Simulation summary

[DFT (PBEsol)] PbSi5 (space group C2/m, No. 12), (010) biaxial strain, ε = +2%: distance from lead to the furthest atom in its first coordination sphere = 2.685 Å, relative change in the (010) interplanar spacing = -1.311 %